r2SCAN ΔSCF on r2SCAN+rVV10 geometries predicts that a Hf atom (in C9H23HfN3; bonded to 3 N, and to 2 O of the surface) of the adsorbed product of the step O-Hf(NEtMe)3* + O → O-Hf(NEtMe)2(NMeCHMe)* + OH (earlier: Hf(NEtMe)4 binds at O-H and loses NEtMe as HNEtMe) on hydroxylated monoclinic HfO2(-111), with 2.3 terminal OH and 2.3 bridging OH per nm² (coverage 0.76 per nm²) (remark: not checked against measurements; the product may have lower forms; less sure for a transition metal in a compound) has a core-level Hf 4f7/2 binding-energy shift (relative to Hf bonded to 4 N in gaseous Hf(NEtMe)4) of 0.15 eV, an initial-state part of the Hf 4f7/2 shift (relative to Hf bonded to 4 N in gaseous Hf(NEtMe)4) of 1.30 eV and a final-state (screening) part of the Hf 4f7/2 shift (relative to Hf bonded to 4 N in gaseous Hf(NEtMe)4) of -1.15 eV.
r2SCAN ΔSCF on r2SCAN+rVV10 geometries gives a Hf atom (bonded to 4 N, and to N of the surface) of intact adsorbed Hf(NMe2)4 on clean (10-10) surface of β-Si3N4 (surface coverage 0.76 nm⁻²) (remark: not checked against measurements; at best metastable, as a reacted form is lower; a bond of the surface opens; less sure, as electrons probably drifted into a level that the hole pulls down; less sure for a transition metal in a compound) a core-level Hf 4f7/2 binding-energy shift (relative to Hf bonded to 4 N in gaseous Hf(NMe2)4) of 2.48 eV and a final-state (screening) part of the Hf 4f7/2 shift (relative to Hf bonded to 4 N in gaseous Hf(NMe2)4) of -1.02 eV.